Simulation summary

formula, case, functional, interatomic distance between P and the 4th nearest of the oxygen atoms neighboring it or its starting position [angstrom], stretching constant k(P–O) for the 4th nearest O among atoms neighboring P or its starting site [eV/Å²], interatomic distance between P and the 4th nearest of the hafnium atoms neighboring it or its starting position [angstrom], stretching constant k(P–Hf) for the 4th nearest Hf among atoms neighboring P or its starting site [eV/Å²]
m-hafnium oxide, "point defect P_O, 3-fold O site, q = +1, relaxed to an off-site P_i–V_O-like geometry", HSE06, 3.19, 0.7, 3.23, 0.6